Computed values

tetragonal HfMoSn (space group I4/mmm), on the lattice of HfNbSn; DFT (r2SCAN) (remark: without LO-TO splitting); maximum zone-center phonon frequency (no LO-TO splitting) 213 cm^-1